{"compound": "C₆H₁₂MnO₁₄P₂", "space_group": "P-1, No. 2", "method": "r2SCAN+U+rVV10", "NN H–O separation [Å]": 0.97, "NN H–C separation [Å]": 1.08, "NN C–O separation [Å]": 1.24, "minimum C–C interatomic distance [Å]": 1.33, "NN P–O separation [Å]": 1.48, "NN Mn–O separation [Å]": 2.10}
{"compound": "Ta₄Ru₅Sn", "space_group": "P4/mmm, No. 123", "method": "DFT (r2SCAN)", "saturation magnetisation μ_0M_s [T]": 0.17, "spin polarization at the Fermi level [%]": 58}
{"compound": "double perovskite Ba₂GdNbO₆", "space_group": "I4/m, No. 87", "method": "DFT (r2SCAN)", "ρ_calc [g/cm3]": 6.71}
{"compound": "Sc₅Ge₃S", "space_group": "P6₃/mcm, No. 193", "method": "DFT (r2SCAN)", "real dielectric function ε_1(633 nm)": 9.2, "optical dielectric constant (imaginary part, 633 nm)": 19}
{"compound": "Mg₁₅ZnO₁₆", "space_group": "P4/mmm, No. 123", "method": "DFT (r2SCAN)", "r2SCAN band gap without spin-orbit coupling [eV]": 5.03}
{"compound": "Ti6Ga2C", "space_group": "Fm-3m", "method": "DFT (r2SCAN)", "real dielectric function ε_1(633 nm)": 4.3, "optical dielectric constant (imaginary part, 633 nm)": 22}
{"compound": "LaMnFeC₂", "space_group": "I-4m2, No. 119", "method": "DFT (r2SCAN)", "volume [Å³/atom]": 12.6}
{"compound": "K₂AgAuF₆", "space_group": "I4/mmm, No. 139", "method": "DFT (r2SCAN)", "hole effective mass in the ab plane [mₑ]": 2.1, "hole mass parallel to the c-axis [mₑ]": 0.58}